Computed values

Crystal & Symmetry & Case & Functional & PBE energy relative to the lower-energy structure reported in the trial [meV/atom] \\
\hline
CaRh₂P₂ & I4/mmm & compare: structure & PBE against the same structure & 18 \\
RhSn₂ & I4/mcm & compare: structure & PBE against the same structure & 12 \\